DFT results

At the a mean-field microkinetic model on r2SCAN+rVV10//rev-vdW-DF2 (worse than guessing on published processes) level, thermal Ru ALD on Ru(10-15) (Ru(C6H6)(CHD)/purge/O2/purge/H2/purge) (doses: 10 Pa for 2 s then 100 Pa for 10 s then 100 Pa for 10 s, with 5 s purges, chd: 1,3-cyclohexadiene) (remark: this model missed its lab check; every site acts as a step edge in the model; the precursor already loosens a ligand as it lands; the model has no sink for the precursor's carbon, so any that stays limits growth; the window has gaps) shows a bottom of the ALD process temperature window, scan of 50–400 °C of 50 °C. At the PBE0-D3(BJ)/SMD//B3LYP-D4 level, acid hydrolysis of the Si–F bond in Si(OH)3-F by aqueous H3O⁺ (1 M etchant, 3 more waters treated explicitly, associative channel) (remark: this method missed its lab check; the change with temperature is unreliable; probably too high, as the hydronium must stay beside the bond) shows a log10(k_Eyring/s⁻¹) per bond at 80 °C with 1 mol/L etchant of -3.1 and a log10(k_Eyring/s⁻¹) per bond at 160 °C with 1 mol/L etchant of -1.9. At the a collision-limit estimate on ωB97M-V//PBE0-D3(BJ) with Lindemann falloff level, the gas-phase reaction SiBr3Cl → SiBr3 + Cl (remark: not checked against measurements) shows a decadic logarithm of the maximum rate coefficient in s⁻¹ at 300 °C in 100 Pa of N2 of -23.6. At the B3LYP-D4/C-PCM level, the first intermediate in the aqueous cleavage of the Si-Ge bond of SiH2F-GeH3 (a cluster model of SiGe) by HF2⁻ (3 further explicit waters, etchant at 1 mol/L, associative path; at this point: adduct) shows a r(Si–Ge_leaving) of 2.400 Å. According to DFT-PBEsol, Ga migration by the vacancy mechanism in wurtzite AlN (space group P63mc) (path: the lowest for long-range travel within one plane, on Al's site, paired with a vacancy of Al, charge -3) (remark: a rival form or path lies close; not checked against measurements) has a migration volume (positive if pressure raises the barrier) of -2.9 Å^3, a strain derivative of the migration barrier for biaxial strain in the (001) plane (tensile positive) of 119 meV/%, a lowest (signed) strain coefficient of the migration energy among orientations, under uniaxial tension along [100] of -11 meV/% and a (∂Em/∂ε)_max over orientations, uniaxial stress along [100], tension positive of 143 meV/%. At the r2SCAN+rVV10 level, titanium-doped Hf0.5Zr0.5O2, antipolar orthorhombic phase (Pbca), dopant concentration 6.25% of cation sites (in-plane lattice fixed to the polar phase's (111) plane at +1% biaxial strain, most stable orientation of this phase, one Hf15Zr15Ti2O64 special quasirandom structure) shows an effective coordination number of titanium of 6.2, a mean Ti bond length of 2.048 Å, an effective coordination number of hafnium of 6.8, a mean Hf bond length of 2.142 Å, an effective coordination number of zirconium of 6.8 and a mean Zr bond length of 2.155 Å. According to rev-vdW-DF2, HF* → F* + H* on Al/Ir-terminated IrAl(110) (remark: this method missed its lab check) has an intrinsic activation energy of the surface step, from the adsorbed reactant of 0.03 eV and an ETS relative to the gas-phase reactant of -0.25 eV. At the PBE0-D3(BJ) level, the gas-phase reaction Sn(SMe)4 → Sn(SMe)3 + SMe shows a reactant Sn-S distance to the leaving group of 2.393 Å, a sum of Wiberg-Mayer bond orders to the leaving ligand of 0.88, an inverse compliance constant of the breaking bond of 190 N/m, a QTAIM charge of the leaving ligand in the reactant of -0.40 e and a bond snapping energy (electronic, unrelaxed fragments) of 286 kJ/mol. At the r2SCAN+rVV10 level, the etch step (*CH2)(*O)2SiF + H2O(g) → (*CH2)(*O)SiF(OH) + *OH (H2O breaking the Si-O back bond; CH2 in place of one of the site's O neighbours) on low-cristobalite SiO2(101) carrying 4.9 single silanol (≡Si–OH) sites per nm² (1.63 nm² surface cell) shows a Si-O distance at the transition state (a bond that the reaction forms) of 1.77 Å, a O-H distance at the transition state (a bond that the reaction forms) of 1.44 Å, a scissile O–H bond length in the transition structure of 1.07 Å, a scissile Si–O bond length in the transition structure of 2.14 Å and a TS imaginary frequency (lower bound) of 451 1/cm. According to r2SCAN+rVV10, vacancy-compensated P42/nmc ZrO2 with 12.5 cation% Y and 3.12% of the O sites empty (dopants filling adjacent cation layers in sequence, layer normal along c of the polar phase) (supercell of Zr28Y4O62, σij = 0 for all components) (remark: the tetragonal cell is distorted, and is tetragonal only on average; the atoms moved further after the cell was relaxed, which leaves some stress) has an effective coordination number of yttrium of 7.3, a mean Y bond length of 2.316 Å, an effective coordination number of zirconium of 6.8, a mean Zr bond length of 2.155 Å, an effective coordination number of oxygen of 3.5 and a mean O bond length of 2.171 Å. According to B3LYP-D4/C-PCM, the first transition state for cleavage of the Zr–O bond in the ZrO2 cluster model ZrF3-OZr(OH)3 by HF2⁻ in aqueous solution (3 further explicit waters, etchant at 1 mol/L, a path on which the metal first binds the new group; at this point: Zr-F forms and H transfer) has a r(Zr–O_leaving) of 1.925 Å, an imaginary frequency magnitude of 73 1/cm, a d(Zr–F) of the forming bond of 3.242 Å and a ∠(incoming group···central atom–leaving group) of 70 deg. According to DFT-PBEsol, Cl on the Mo site at the coincidence interface between tetragonal MoSi2(110) and N-terminated TiN(111) (Γ = 1/0.71 atoms/nm², 4:9 interface supercell, twisted by 0.1°, TiN lattice strained 0.9% and 0.6%) (remark: the same calculation in r2SCAN missed its lab check; an idealized interface, with no sites tried inside the TiN; the fracture surfaces are metastable) has a Rice-Wang strengthening energy per solute atom (positive = strengthening, negative = embrittling), solute remaining on the MoSi2 surface of -5.92 eV.